Compound, Symmetry, System, Theory, Formation energy [eV per atom], expt.
ZrNBr, R-3m, -, r2SCAN+rVV10, -1.94, -
IrLa2Ge3, P6/mmm, -, r²SCAN, -0.94, -
pyrochlore Ru2Ca2O7, -, -, r²SCAN, -1.97, -
MnTi3B4, Pm, no spin, r²SCAN, -0.77, -
Li2SrSiTe4, I-42m, -, r²SCAN, -1.01, -
chalcopyrite GaAgSe2, -, -, r²SCAN, -0.54, "formation enthalpy = -0.6203 eV/atom (298 K, EMF)"
InZn2CuSe4, Cm, -, r²SCAN, -0.68, -
TiZn2In, P4/mmm, -, r²SCAN, -0.23, -
Ru3Ba2O10, C2/m, -, r²SCAN, -1.67, -
breithauptite (NiSb), P63/mmc, -, r²SCAN, -0.26, "formation enthalpy = -66.2 kJ/mol, or -0.343 eV/atom (NiAs type, 298 K)"
CaAg4Ga2, I4/mmm, -, r²SCAN, -0.16, -
Ni2ScGe3, I4/mmm, -, r²SCAN, -0.49, -
HfSc, P-6m2, -, r²SCAN, 0.04, -
CoHfSi, Pnma, -, r²SCAN, -0.80, -
Y4AsS3, I4/mmm, -, r²SCAN, -2.17, -
MoYF6, R-3, -, r²SCAN, -3.48, -
CuBSeS, Cc, -, r²SCAN, -0.31, -
HgAl2Sb2O7, R32, -, r²SCAN, -1.93, -
MnLiRb2H6, P-3m1, -, r²SCAN, -0.29, -
Bi4Pb7Se13, C2/m, -, r2SCAN+rVV10, -0.57, -
stannite-type ZnCu2SiTe4, -, -, r²SCAN, -0.23, -
Rh3ZrGe2, P63/mmc, -, r²SCAN, -0.81, -
NbCuO3, C2/m, -, r2SCAN+U, -2.25, -
Cu3PdCa4, Pmm2, -, r²SCAN, -0.27, -